DFT results

When an In atom (bonded to 6 O; 3.38 Å from the defect) (the lower in coupling of 2 such) at an O vacancy (charge 0; the missing O was bonded to 2 In and 1 Ga; nearest metals In at 1.7 Å, Ga at 1.9 Å, In at 2.4 Å, In at 3.4 Å and In at 3.4 Å) in amorphous indium gallium oxide with an atomic In:Ga ratio of 2:1 is calculated with LAK on r²SCAN geometries (remark: such values missed their lab check, which had only other elements; a learned potential made the glass; it may ionize in a larger cell), the quadrupole coupling constant C_Q of ¹¹⁵In is -56 MHz. We ran HSE06 on Ga on Ge's site next to Ga on Ge's site in rutile GeO2 (space group P42/mnm) (in its lowest form at each charge) (remark: the pair may not be bound; the supercell may bias an open shell's anisotropy; not checked against measurements) and found that its Fermi level above E_V at which the stable charge state changes between -1 and -2, for a hydrostatic volume change of -1.5% is 0.802 eV, its Fermi level above E_V at which the stable charge state changes between -1 and -2, for a hydrostatic volume change of +1.5% is 0.777 eV, its ε(-1/-2) − E_VBM at -2% biaxial (001) strain is 0.837 eV, its ε(-1/-2) − E_VBM at +2% biaxial (001) strain is 0.753 eV, its CTL (-1/-2) referenced to the valence band edge at -1% strain, uniaxial loading along [100] is 0.803 eV and its CTL (-1/-2) referenced to the valence band edge at +1% strain, uniaxial loading along [100] is 0.790 eV. When SiH3(NMe2) adsorbed on AlN(10-10), with one F on each top Al and one H on each top N (molecular adsorption, coverage 1.08 nm⁻²) is calculated with rev-vdW-DF2//r²SCAN+rVV10 (remark: not checked against measurements), the adsorption energy, defined as E(adsorbate/surface) − E(surface) − E(free adsorbate) is -0.46 eV. When InAs (space group F-43m) (in shear on (001) along [110], other stresses relaxed) is calculated with r²SCAN, the minimum In–As distance at maximum stress among atoms that are neighbors in the unstrained crystal is 2.58 Å and the largest separation of initially neighbouring indium and arsenic atoms at the highest stress reached is 2.87 Å. When the complex formed by a substitutional bismuth atom and a substitutional carbon atom in α-Ge (at the measured lattice, charge +1, C3v symmetry, local vibrational mode: the 2nd highest of 2) is calculated with r²SCAN (remark: less sure, as it changed much with one k-point), the ω_harm is 466 1/cm and the harmonic wavenumber ν̃ with the defect's carbon-12 atom replaced by carbon-13 is 448 1/cm. We ran HSE06-D3(BJ)//r²SCAN+rVV10 on the reaction Cu(NH3)2* + Br* → Cu vacancy + CuBr(NH3)2(g) at a top Cu atom (originally bonded to 3 Br) on CuBr(110) (1.78 nm^2 surface supercell) (remark: not checked against measurements; a state is an ion pair, not a neutral adsorbed molecule; the whole slab distorted, so it may not be the real surface) and found that its energy to desorb the etch product is 2.39 eV. When substitutional phosphorus on the oxygen site in monoclinic HfO2 (O(3-fold) site, -1 charge state, off-centre P relaxation, no phonon scattering by free carriers, defect density 1×10²⁰ cm⁻³, axis setting with a shortest and c longest) is calculated with PBEsol (partly with r²SCAN force constants) + T-matrix and Boltzmann transport (remark: the same calculation in r2SCAN missed its lab check on dopants that give free carriers; the defect's scattering is probably a little low; the host's anharmonic force constants fit less well than usual), the lattice thermal conductivity along the a axis at 300 K is 10.1 W/(m·K), the phonon thermal conductivity in the b direction at 300 K is 11.4 W/(m·K) and the lattice thermal conductivity perpendicular to the ab plane at 300 K is 8.87 W/(m·K). We ran HSE06 on substitutional chromium on the zinc site in sphalerite (ZnS) (energetically preferred configuration in each charge state) (remark: not checked against measurements) and found that its E_f(strained) − E_f(unstrained) for q = -1 at E_F = E_VBM, hydrostatic ΔV/V_0 = -1.5% is 25 meV, its E_f(strained) − E_f(unstrained) for q = -1 at E_F = E_VBM, hydrostatic ΔV/V_0 = +1.5% is -27 meV, its formation energy relative to the unstrained crystal at -2% biaxial strain in the (001) plane, most stable orientation, defect charge -1, Fermi energy at the valence band edge is -39 meV, its formation energy relative to the unstrained crystal at +2% biaxial strain in the (001) plane, most stable orientation, defect charge -1, Fermi energy at the valence band edge is -130 meV, its formation energy at -1% strain under [110] uniaxial stress relative to the unstrained crystal, charge state -1, energetically most favourable orientation, Fermi level at the valence band maximum is -36 meV and its formation energy at +1% strain under [110] uniaxial stress relative to the unstrained crystal, charge state -1, energetically most favourable orientation, Fermi level at the valence band maximum is -34 meV. We ran r²SCAN+rVV10 on the ligand transfer F* + B(CH3)3 → CH3* + BF(CH3)2, which hands CH3 to a top Al atom (originally bonded to 4 F and 2 O) on non-crystalline AlOF (1.39 nm^2 surface supercell) (remark: one site of one small amorphous model; the starting site has a lower form) and found that its atomic charge of the reacting Al atom at the transition state from Bader analysis is 2.57 e, its atomic charge of the reacting F atom at the transition state from Bader analysis is -0.88 e, its atomic charge of the reacting B atom at the transition state from Bader analysis is 2.04 e and its atomic charge of the reacting C atom at the transition state from Bader analysis is -0.69 e. We ran rev-vdW-DF2 on the fragmentation of surface-bound Ta(CH3)3Cl2 into Ta(CH3)2Cl2 and CH3 adsorbates on Al-terminated Al3Ta(110) after preadsorption of 17.2 × 10¹⁴ H atoms/cm² (cell cross-section 1.4 nm^2) (remark: this method missed its lab check on clean surfaces' barriers; the surface itself rearranges; the layer rearranges into a higher form than its reference, and a lower one may exist; the search may have missed a lower arrangement of the layer; may include a further rebuilding of the surface; any barrier to entering the layer is left out; only an estimate, as no saddle converged; DFT didn't follow the whole path) and found that its E_TS − E(gas-phase reactant) is 0.29 eV. We ran r²SCAN+rVV10 on the reaction GeCl3* → GeCl2* + Cl* (decomposition of an adsorbed fragment; the group's Cl moves to a surface Ge atom that is two bonds from its site, and its Ge atom bonds to a surface Ge atom that is two bonds from its site) at the two atoms of one dimer (Ge-GeCl3 and Ge-Cl) on (001)-(2×1) surface of Si with a Ge surface layer one atom thick, clean away from the reaction site (periodic surface cell, 2.36 nm²) and found that its zero-point vibrational energy correction to the barrier height is -0.01 eV. When the wet-etch step in which H3PO4 and H3O⁺ in water jointly break the Si-O bond of the SiO2 cluster model Si(OSiH3)3-OSiH3 (3 additional explicit water molecules, 1 M preassociated etchant, associative pathway) is calculated with r²SCAN-D4/SMD//B3LYP-D4 (remark: this method missed its lab check), the activation free energy at 25 °C (largest rise from the reactants or any earlier minimum) is 87.8 kJ mol⁻¹ and the log10 of the reaction rate per bond in 1/s from the Eyring equation at 25 °C with the preassociated etchant complex at 1 M is -2.6.